Formula, Space group, System, Method, Remark, Result
"GaN (hexagonal, P63mc) with 2.78% Sn occupancy on the Ga site (1.2×10²¹ cm⁻³)", -, "periodic array of neutral dopants, at the undoped r2SCAN lattice, no spin-orbit coupling", LAK on r2SCAN geometries, the same calculation in HSE06 missed its lab check, calculated doping-induced band gap change between the host-like band edges -0.128 eV
aqueous cleavage of the Si-O bond of Si(OH)2-O in the ring Si(OH)2O(Si(OH)2O)3 (a cluster model of SiO2) by water (helped by H3PO4), -, "3 further explicit waters, etchant at 1 mol/L, associative path", PBE0-D3(BJ)/SMD//B3LYP-D4, this method missed its lab check, "complexation free energy at 25 °C (reactant complex minus separated reactants) -30.9 kJ mol⁻¹; ΔG_TS1 relative to the sum of the isolated reactants (Si–O bond making, T = 25 °C) 51.1 kJ mol⁻¹; Gibbs energy of the addition intermediate at 25 °C measured from the isolated reactants 22.7 kJ mol⁻¹; free energy of the second transition state (Si–O bond breaking and 3 hydrogen transfers) with respect to the isolated reactants at 25 °C 55.0 kJ mol⁻¹; G(product complex) − G(separated reactants) at 25 °C 10.3 kJ mol⁻¹"
the reaction Sc(acac)2* → Sc(CH3C(O)CHC(CH2)O)(acac)* + H* on Al/Sc-terminated Al3Sc(111), -, acac: acetylacetonate, harmonic transition-state theory on r2SCAN+rVV10//rev-vdW-DF2, the same calculation in rev-vdW-DF2 missed its lab check on barriers, "lg(k_fwd/s⁻¹) at 200 °C 7.4; lg(k_fwd/s⁻¹) at 300 °C 8.4; lg(k_fwd/s⁻¹) at 400 °C 9.2; log10 k_b (s⁻¹ per site, unit coverages) at 300 °C 5.7"
amorphous InGaZnO₄ generated with a cooling rate of 3 K/ps, -, "H atom (of a hydroxyl; nearest O at 0.971 and 1.84 Å; its O has Zn at 1.94 Å (which has 5 O), In at 2.41 Å (5 O)) at interstitial H (charge -1; as a hydroxyl; nearest metals Zn at 2.3 Å, Ga at 2.3 Å, In at 2.5 Å, Ga at 2.8 Å and In at 2.8 Å)", r²SCAN, "such values missed their lab check, which had only other elements; a learned potential made the glass; it may ionize in a larger cell; metals trap two of the electrons, and in HSE06 such forms are almost never as stable as charge +1", ²H QCC (C_Q) 0.276 MHz; EFG tensor asymmetry 0.03
Si₂₈B₂₄N₅₄C₈H₁₀ model of amorphous SiBCN with 8 at.% hydrogen, -, "one CO2 molecule, at one cell's lowest site, centred 3.12 Å from the nearest atom of the undisturbed glass, closest contact O to H 2.53 Å, at rest", r2SCAN+rVV10, "the glass is a bond-switching model; for the intact gas, which may also react with the glass", 7th highest harmonic frequency of the guest (host atoms fixed) 80 cm-1; 8th highest harmonic frequency of the guest (host atoms fixed) 50 cm-1; 9th highest harmonic frequency of the guest (host atoms fixed) 50 cm-1
the reaction H2O* → OH* + H* on Sc/Si-terminated ScSi(010) (axes c < a < b), -, -, r2SCAN+rVV10//rev-vdW-DF2, the same calculation in rev-vdW-DF2 missed its lab check, forward activation barrier from the adsorbed reactant 0.57 eV; apparent activation energy relative to the gas-phase reactant -0.36 eV
gaseous La(tBu)Cl2, -, name: (tert-butyl)dichlorolanthanum, ωB97M-V without VV10//ωB97X-D3(BJ), -, molecular dipole moment 5.14 D
amorphous 3:1:2 indium-gallium-zinc oxide, -, "O atom (bonded to 1 In, 2 Ga and 1 Zn; 3.11 Å from the defect) at an O vacancy holding one H (charge -1; as H on metal; the missing O was bonded to 2 In and 1 Ga; nearest metals In at 2.0 Å, In at 2.3 Å, Ga at 2.4 Å, Ga at 3.0 Å and Zn at 3.5 Å)", HSE06 on r2SCAN geometries, "such values missed their lab check; a learned potential made the glass; metals trap two of the electrons, and in HSE06 such forms are almost never as stable as charge +1", ¹⁷O quadrupole coupling C_Q (eQV_zz/h) -2.75 MHz
gas-phase reaction In(NMe2)3 → In(NMe2)2 + NMe2, -, -, CCSD(T)//PBE0-D3(BJ), not checked against measurements; the program warned about an electronic state, bond-breaking enthalpy at 298 K 234.0 kJ mol⁻¹
amorphous SiOCN with 11% H (modelled as Si40O40N18C10H14), -, "reaction Si-O + HF → Si-F + H-O of one molecule with one Si-O bond, at one 1.63 Å bond picked as typical, with the attacked Si bonded to 2 O, 1 N and 1 C, and the leaving O to 2 Si at an angle of 126° to the bond", transition-state theory on r2SCAN+rVV10, not checked against measurements; the glass is a bond-switching model; may be several orders of magnitude too high; the attacked bond doesn't fully break; no tunnelling or back reaction, "log10 rate coefficient (s⁻¹, molecule already at the bond, 25 °C) -18.9; log10 per-bond rate (s⁻¹, equilibrated with 1 bar of gas, 25 °C) -18.9"
amorphous 2:1:1 indium-gallium-zinc oxide, -, "O atom (bonded to 2 In and 2 Zn at 1.97 to 2.32 Å), defect-free, quenched sample 3", HSE06 on r2SCAN geometries, such values missed their lab check; a learned potential made the glass, ¹⁷O quadrupole coupling C_Q (eQV_zz/h) 1.37 MHz
gaseous IrH2F2, -, name: difluorodihydridoiridium, ωB97M-V//ωB97X-D3(BJ), not checked against measurements, IE_v 10.28 eV; adiabatic IE with rearrangement upon ionization 9.42 eV; vertical EA 1.85 eV; electron affinity E(optimized neutral) − E(optimized anion) 2.36 eV; VDE of the anion 2.72 eV
subsurface interstitial F under the Ru(0001) surface, -, "the most weakly bound atom of an adsorbed layer of 10.5 F atoms/nm² (6 per cell), with the others left on the surface, most stable site 2.15 to 4.3 Å deep", RPBE on rescaled rev-vdW-DF2 geometries, the same calculation in rev-vdW-DF2 missed its lab check on pure metals, energy relative to adsorbed F 5.80 eV
amorphous Ta₂O₅ with 4.7×10¹⁴ OH/cm², -, "reaction O-H* + Hf(MeCp)2Me(OMe) → O-Hf(MeCp)2Me* + MeOH (Hf(MeCp)2Me(OMe) = methoxo(methyl)bis(methylcyclopentadienyl)hafnium), 1.27 nm² cell", optB88-vdW//r2SCAN+rVV10, r2SCAN+rVV10 missed its lab check on barriers; one patch of a glass that a learned potential made; the slab has a lower form, saddle-point energy relative to the isolated reactants -1.27 eV
otherwise H-covered 4H-SiC(112̄0), -, "reaction NH2* → NH2(g) (desorption of a radical) at a surface Si atom, a neighbouring C bears H, 1.07 nm² cell", rev-vdW-DF2//r2SCAN+rVV10, not checked against measurements, E_des 4.52 eV
L12 Rh₃Zr, -, -, RPBE, not checked against measurements, ρ₀λ product (constant mean free path approximation) 7.42 ×10⁻¹⁶ Ω m²
F⁻ attack on a Si(OH)₃-OSi(OH)₃ cluster representing SiO₂ with Si–O bond rupture in aqueous medium, -, "3 further explicit waters, etchant at 1 mol/L, associative path", ωB97M-V/C-PCM//B3LYP-D4, this method missed its lab check; the change with temperature is unreliable, "log10 k (Eyring, per bond, k in s⁻¹, 80 °C, 1 M etchant) 4.7"
wurtzite-type Zn₀.₆₇Mg₀.₃₃O containing Y at 12.5% of cation sites and charge-balancing cation vacancies at 6.25% of cation sites, -, "stress-free, one quasi-random Zn23Mg16Y6O48 cell, single domain", DFT-LDA, "the same calculation in r2SCAN+rVV10 missed its lab check; uncertain, as one strain is very soft", piezo coefficient d33 22.4 pm/V; piezo coefficient d31 -10.4 pm/V; piezo coefficient d15 -16.6 pm/V
gas-phase reaction Ir(acac)(cod) → Ir(acac) + cod, -, "acac: acetylacetonato, cod: 1,5-cyclooctadiene", r2SCAN-D4//PBE0-D3(BJ), not checked against measurements, bond-breaking enthalpy at 298 K 494.8 kJ mol⁻¹
bare TiN(100), -, "reaction Ru(EtCp)2 → C14H17Ru* + H* (by C-H scission, on the surface's metal atoms; Ru(EtCp)2 = bis(ethylcyclopentadienyl)ruthenium) at a full inhibitor layer of trimethoxy(phenyl)silane (bound by SiPh(OMe)3 → SiC8H11O2* + CH3O*; 1.1 per nm²), less one molecule per cell,, 1.78 nm² cell", rev-vdW-DF2//r2SCAN+rVV10, "not checked against measurements; from a constrained structure, not a true saddle; other bonds change too", "saddle-point energy relative to the isolated reactants 0.10 eV; transition-state energy relative to the adsorbed state 1.18 eV; increase in TS energy caused by the inhibitor, relative to the uninhibited surface, each at its best site -0.38 eV"
aqueous Si-C bond breaking with water as the reactant (SiF₃-CH(SiH₃)₂ cluster for SiC or SiCO), -, "3 further explicit waters, in pure water, an alternative to the lowest path found, associative path", ωB97M-V/C-PCM//B3LYP-D4, this method missed its lab check, Gibbs free energy barrier at 25 °C (largest rise from the reactants or any preceding minimum) 163.7 kJ mol⁻¹
monoclinic hafnium oxide, P2₁/c, "hydrogen in an interstitial position neighboring aluminum replacing hafnium, charge +1, spin 1/2, about C1 symmetry, nucleus: Al with 6 O at 1.87 to 2.18 Å, part of the defect, 2.93 Å from the atom with the most spin", HSE, "a lower, rearranged state exists; the isotropic part lacks core polarization", ²⁷Al isotropic hyperfine coupling constant -1.84 MHz; ²⁷Al anisotropic hyperfine constant b (A∥ = a + 2b) 0.52 MHz
monoclinic (P21/c) ZrO2 with uncompensated vacancies on 1.56% of the O sites, -, "clamped to the polar phase's (001) plane at +2% biaxial strain, in its own lowest orientation, Zr32O63 cell", r2SCAN+rVV10, -, CN_eff(Zr) 6.6; mean bond length of zirconium atoms 2.138 Å; CN_eff(O) 3.4; mean bond length of oxygen atoms 2.141 Å
splitting of the Si–N linkage of Si(OSiH₃)₂(OH)-NHSiH₃ (a molecular model of silicon oxynitride) by the F⁻ anion in aqueous media, -, "3 further explicit waters, etchant at 1 mol/L, associative path", PBE0-D3(BJ)/SMD//B3LYP-D4, "this method missed its lab check; in ωB97M-V/SMD it lies below a neighboring minimum, so is no barrier from that side", ΔG(isolated reactants → Si–N cleavage TS4) at 25 °C 42.7 kJ mol⁻¹
indium nitride (InN), -, "gallium replacing indium, neutral, 1e20 defects/cm³", r2SCAN + T-matrix and Boltzmann transport, this method missed its lab check, mean inverse phonon lifetime at 0.5 THz from the defect mass difference alone 0.0031 ns⁻¹; mean inverse phonon lifetime at 1 THz from the defect mass difference alone 0.049 ns⁻¹; mean inverse phonon lifetime at 1.5 THz from the defect mass difference alone 0.25 ns⁻¹; mean inverse phonon lifetime at 2 THz from the defect mass difference alone 0.84 ns⁻¹; mean inverse phonon lifetime at 3 THz from the defect mass difference alone 9.1 ns⁻¹; mean inverse phonon lifetime at 4 THz from the defect mass difference alone 21 ns⁻¹
the second intermediate in the aqueous cleavage of the Si-N bond of Si(OH)3-NHSiH3 (a cluster model of silicon nitride) by water (helped by NH4⁺), -, "3 further explicit waters, etchant at 1 mol/L, associative path; at this point: adduct", B3LYP-D4/C-PCM, -, length of the Si–N bond to the leaving group 2.024 Å
the reaction Ni(PF3)4* → Ni(PF3)3* + PF3* on Al/Ni-terminated NiAl(110), -, -, RPBE//rev-vdW-DF2, this method puts whole depositions too far uphill, "surface reaction energy ΔE, each adsorbate in its own cell -0.23 eV"
HfSiO4, I41/amd, "F on O's site next to a vacancy of O, charge -2, Cs symmetry, atom: the defect's F, with 2 Hf, 1 O and 1 Si as neighbours", HSE06 at r2SCAN's lattice, -, highest local vibrational mode (LVM) frequency with only this atom allowed to move 429 cm-1
SOCl₂ adsorbed on the hydroxylated anatase TiO₂ (001) surface (4.7 terminal OH nm⁻²), -, "coverage 0.78 per nm², intact", r2SCAN+rVV10, the real surface's reconstruction is left out, "distortion energy of the surface on adsorption 0.02 eV; adsorbate deformation energy 0.01 eV; interaction energy of adsorbate and substrate frozen in their adsorbed geometries -0.60 eV; E_ads,nl (nonlocal dispersion part of the adsorption energy) -0.28 eV; zero-point energy change upon adsorption (ΔZPE) 0.02 eV; maximum adsorbate vibrational wavenumber (harmonic approximation) 1222 cm-1"
hydroxylated m-ZrO₂(1̄11) surface (4.5 bridging OH/nm²), -, "reaction EtOH → OEt* + H* (by O-H scission; EtOH = ethanol), 1.33 nm² cell", r2SCAN+rVV10, this method missed its lab check on barriers; a lower path may exist; includes a rearrangement of the surface, transition-state energy relative to the adsorbed state 0.52 eV
the gas-phase reaction SiMe3(OtBu) → SiMe3 + OtBu, -, -, ωB97M(2)//PBE0-D3(BJ), not checked against measurements, bond-breaking enthalpy at 298 K 496.4 kJ mol⁻¹
B1 yttrium monosulfide, -, "(111) top surface, current along [10-1], single crystal with fully diffuse surfaces", r2SCAN + a Boltzmann size-effect model, not checked against measurements; its bulk resistivity comes from a calculation that missed its lab check, "ρ_film (5 nm, 295 K) 34.7 μΩ cm; ρ_film (10 nm, 295 K) 28.8 μΩ cm; ρ_film (20 nm, 295 K) 26.0 μΩ cm"